First-principles data

r²SCAN+rVV10 run on bare α-quartz SiO₂(0001), closed by siloxane bridges, band of the umbrella of CH3 bonded to Si (3 modes per cell) at the reacting site after the step SiMe3(NMe2) → SiMe3* + NMe2*, 1.4 nm² cell (remark: such values missed their lab check in r2SCAN+rVV10; the product may have lower forms) finished: harmonic wavenumber of the band's lowest mode = 1260 cm-1, harmonic wavenumber of the band's highest mode = 1274 cm-1, harmonic wavenumber (as seen by a field normal to the surface) = 1270 cm-1, harmonic wavenumber (as seen by a field parallel to the surface) = 1264 cm-1
LAK on r²SCAN geometries run on In₂O₃ with an amorphous structure, O atom (bonded to 4 In; 2.83 Å from the defect) at interstitial H (charge +1; as a hydroxyl; nearest metals In at 2.6 Å, In at 2.7 Å, In at 2.8 Å, In at 2.9 Å and In at 2.9 Å) (remark: such values missed their lab check; a learned potential made the glass) finished: quadrupole coupling C_Q of ¹⁷O = -1.00 MHz
DFT-r2SCAN run on ordered Ga₀.₂₅Al₀.₇₅P (space group P-43m), aluminum-site potassium, an ordered alloy (remark: the spin is unsure) finished: unpaired electrons (charge 0) = 2, unpaired electrons (charge -1) = 1, unpaired electrons (charge -2) = 0.0, local moment on the K atom (charge 0, in its PAW sphere) = 0.09 μB
ωB97M-V//ωB97X-D3(BJ) run on gas-phase dissociative ionization e⁻ + SePhCl → SeCl⁺ + Ph + 2 e⁻ (remark: not checked against measurements) finished: thermochemical threshold energy at 0 K = 12.42 eV
PBEsol ΔSCF on r²SCAN+rVV10 geometries run on pristine (0001) facet of β-phase Si₃N₄, O atom (bonded to C, and to Si of the surface; O-C 1.34 Å, O-surface Si 1.65 Å) of intact adsorbed dicobalt hexacarbonyl tert-butylacetylene, coverage 0.67 per nm² (remark: not checked against measurements; the surface is metastable, as it has a lower form; partly dissociated, with a bond stretched by over 18%; at best metastable, as a reacted form is lower; a bond of the surface opens) finished: core-level O 1s binding-energy shift (relative to O bonded to C in gaseous CCTBA) = -1.13 eV
TASK run on an N vacancy near the interface of Si3N4 on the polar faces of GaN, 6.0 Å into the GaN from interface 2, the N face, (000-1), of GaN against Si3N4 (remark: one site in one model; shallow levels aren't counted) finished: stable charge with the Fermi level at the VBM of GaN = 1 e, stable charge with the Fermi level at the CBM of GaN = -1 e
DFT-HSE06 run on Al₂SiO₅ layer on the (0001) surface of GaN, Al atom (bonded to 4 O at 1.73 to 1.84 Å and 1 F at 2.10 Å; bonded to the added F; 2.8 Å into the amorphous Al2SiO5 from the interface at the Ga face (0001) of GaN) at a Ga dangling bond (backed by three N) with added F (charge 0; 0.2 Å into the GaN from the interface at the Ga face (0001) of GaN) in a stack (remark: one small model of the interface) finished: intrinsic-atomic-orbital (IAO) charge of Al (ground state) = 1.33 e
r²SCAN on HSE06 geometries run on rutile germanium(IV) oxide, germanium-site silver, charge 0, spin 1/2, about D2h symmetry, nucleus: Ag with 6 O at 1.96 to 2.05 Å, part of the defect and with the most spin finished: net spin on the atom (in its Voronoi cell) = 0.408 electrons
r²SCAN with HSE06 band edges run on ordered In₀.₂₅Al₀.₇₅P (space group P-43m), manganese in an interstitial position, an ordered alloy, in the growth that favours it most, with chemical potentials relative to the elements of -0.58 eV for Mn (remark: a lower state may be missing; an unsure finite-size correction; not checked against measurements) finished: formation energy with Fermi level at valence band top (charge +3) = 0.13 eV
LAK on r²SCAN geometries run on amorphous indium gallium oxide with an atomic In:Ga ratio of 1:1, O atom (bonded to 1 In and 2 Ga at 1.90 to 2.13 Å), defect-free, quenched sample 5 (remark: such values missed their lab check; a learned potential made the glass) finished: quadrupole coupling C_Q of ¹⁷O = 3.68 MHz
r²SCAN+rVV10 run on freestanding Hf₀.₅Zr₀.₅O₂ membrane with (110) faces and 8 cation layers, derived from the monoclinic P21/c polymorph, Hf and Zr in alternate planes, with 1 × (O replaced by 2 Cl) on each face per 38 Å² cell (remark: not checked against measurements) finished: surface energy (mean of both faces, relative to the crystal and free HCl and H2O at 0 K) = 0.8 J/m2, energy relative to the bulk monoclinic (P21/c) phase and free HCl and H2O at 0 K = 239.7 meV per cation, energy of the crystal that it was cut from relative to the bulk monoclinic (P21/c) phase = 0.4 meV per cation, energy change from the bare film (per O replaced by 2 Cl, taking up HCl and giving off H2O, negative if favorable) = -2.387 eV, magnitude of the difference between its faces' vacuum levels = 0.14 eV, change in ionisation energy from the bare film (from the bulk band edge, mean of both faces) = 2.70 eV
r²SCAN molecular dynamics run on Si(100)-(2×1), with one H on each dimer atom, after adding 5.1 HF per nm², one impact of a neutral 25 eV Ar atom, incident along the normal, on a line that passes 1.55 Å from F 0.4 Å above the top and 1.44 Å from Si 0.5 Å below the top, slab at 0 K, depths below the host's highest atom, negative above it (remark: one trajectory, not a mean) finished: distance from the projectile to its nearest atom (at 1.2 fs) = 3.26 Å, distance from the projectile to its nearest atom (at 7.1 fs) = 2.71 Å, distance from the projectile to its nearest atom (at 13 fs) = 2.22 Å, distance from the projectile to its nearest atom (at 19 fs) = 1.93 Å, distance from the projectile to its nearest atom (at 21.5 fs) = 1.91 Å, distance from the projectile to its nearest atom (at 25.4 fs) = 2.00 Å